compound	symmetry	system	method	remark	result
cubic Co2Si	Fm-3m, #225	-	DFT (r2SCAN)	-	near-Fermi-level density of states (DOS, window half-width ≈ 0.2 eV) 1.251 states/eV per atom; ⟨vF⟩ 3.122 10⁵ m/s; near-EF spin polarization -57.11 %; largest atomic spin magnetic moment 0.466 μB
monoclinic ThSe2Cl2	C2/m, #12	+3% biaxial strain in the (001) plane	MACE-MPA-0+D3(BJ) (machine-learned potential)	without LO-TO splitting	highest phonon wavenumber at q = 0 (without LO–TO splitting) 241 cm⁻¹
orthorhombic Li3ClI2	Imm2, #44	+1.5% biaxial strain in the (001) plane	DFT (PBEsol)	-	average volume per atom 27.5 Å³/atom
orthorhombic Hg5Se3Te2	Imm2, #44	-	DFT (r2SCAN)	-	lattice parameter along the a axis 4.491 Å; b lattice parameter 22.43 Å; lattice parameter c 6.316 Å; theoretical density 7.804 g/cm3; average distance from each atom to its closest neighbor 2.702 Å